Computed values

Calculations on the reaction SiH3CH3* → CH3* + SiH3* on Si-terminated IrSi(011) (axes b < a < c) precovered with 7.6 Si per nm² (slab cell with a surface area of 1.57 nm²) with RPBE//rev-vdW-DF2 (remark: the surface itself rearranges; the reactant is unbound in this method, so this means little) yield a reaction barrier measured from the adsorbed reactant of 1.64 eV.
Calculations on the reaction Rh(acac)(cod)* → Rh(CH3C(O)CHC(CH2)O)(cod)* + H* on Rh(211) precovered with 7.9 NH per nm² (1.78 nm² cell, acac: acetylacetonate, cod: 1,5-cyclooctadiene) with r2SCAN+rVV10//rev-vdW-DF2 (remark: the same calculation in rev-vdW-DF2 missed its lab check on clean surfaces' barriers; the slab's lower magnetic state isn't used) yield a reaction barrier measured from the adsorbed reactant of 1.11 eV.